Calculated properties

compound; case; theory; r_Al–F (bond formed during the reaction) [Å]; Mayer bond order of the new Al–F bond made by the reaction
complex of Nb(CH₃)₂F₃ with Al(CH₃)₂F formed when Nb(CH₃)F₄ and Al(CH₃)₃ exchange ligands in the gas phase; singlet; ωB97X-D3(BJ); 1.79; 0.62
TS of the ligand exchange Mo(CH₃)₃F₃(g) + Al(CH₃)₃(g) → Mo(CH₃)₄F₂(g) + Al(CH₃)₂F(g); singlet path, step 2 of 2; ωB97X-D3(BJ); 1.71; 0.83